When oxygen interstitial close to the amorphous HfO₂/amorphous In₃GaZn₂O₈ interface (1.8 Å into the amorphous In3GaZn2O8 from interface 1, bonded to 1 Hf + 1 O at charge +2, bonded to 1 Hf + 2 Zn at charge -2) is calculated with DFT-r2SCAN (remark: one site in one model; its depth differs with its charge; the same calculation in HSE06 missed its lab check), the defect effective U parameter centered on charge state +1 is -0.07 eV, the defect effective U parameter centered on charge state 0 is 1.12 eV and the defect effective U parameter centered on charge state -1 is -0.33 eV.
We ran transition-state theory on HSE06-D3(BJ)//r²SCAN+rVV10 on the reaction O-SiMe3* + HfCl4 → O-HfCl3* + SiMe3Cl (inhibitor's displacement; following O-H* + SiMe3(NMe2) → O-SiMe3* + HNMe2; the grafted Si is bonded to one O of the surface) on α-cristobalite SiO₂(101) with 4.9 single Si-OH groups per nm² (lateral cell area of 1.63 nm²) (remark: not checked against measurements) and found that its log10(rate/s⁻¹) per free site from the gas at 1 Torr, 200 °C is -11.2, its log10(rate/s⁻¹) per free site from the gas at 1 Torr, 300 °C is -9.3, its log10(rate/s⁻¹) per free site from the gas at 1 Torr, 400 °C is -8.0, its log10 of the surface reaction rate constant in s⁻¹, starting from the adsorbed state, at 100 °C is -16.8, its log10 of the surface reaction rate constant in s⁻¹, starting from the adsorbed state, at 200 °C is -10.8 and its log10 of the surface reaction rate constant in s⁻¹, starting from the adsorbed state, at 300 °C is -6.9.
We ran TASK on oxygen-vacancy–selenium complex near the amorphous SiO₂/amorphous InGaZnO₄ interface (model no. 2) (1.2 Å into the a-InGaZnO₄ from interface 1) (remark: one site in one model; the glass itself may hold the carrier; its depth differs with its charge; the same calculation in HSE06 missed its lab check) and found that its (+2/0) charge transition level above the VBM of amorphous InGaZnO₄ is 0.62 eV.
We ran DFT-HSE06 on face-centered cubic metallic silver (remark: not checked against measurements) and found that its ballistic conductance per unit area across the (001) plane is 0.849 ×10¹⁵ S/m², its ballistic conductance per unit area across the (110) plane is 0.905 ×10¹⁵ S/m², its ballistic conductance per unit area across the (111) plane is 0.866 ×10¹⁵ S/m² and its direction-averaged specific Sharvin conductance is 0.878 ×10¹⁵ S/m².